First-principles data

At the r²SCAN+rVV10 level, Hf0.5Zr0.5O2 in the polar orthorhombic Pca2_1 phase ((011) layer under equibiaxial strain of -2%, one Hf16Zr16O64 special quasi-random cell, domain-wall-free switching with interchange of spacer and polar sublayers) (remark: this method missed its lab check; real films switch at far lower fields) shows an intrinsic coercive field from the path's steepest slope (forward) of 13.1 MV/cm and an intrinsic coercive field from the path's steepest slope (backward) of 13.1 MV/cm. According to PBEsol, perovskite BaTiO3 with 2 K for Ba and 1 O vacancy in 8 formula units (lowest arrangement found, stress-free, space group Cm, pseudocubic axes a ≤ b ≤ c) (remark: the same calculation in PBEsol on the r2SCAN+rVV10 structure missed its lab check) has an optical permittivity along a of 5.88, an optical permittivity along b of 5.88 and an optical permittivity along c of 5.36.